DFT results

compound  space group  theory  volume [Å³ per atom]
Cs3KS4  Pmm2, No. 25  r²SCAN+rVV10  39.5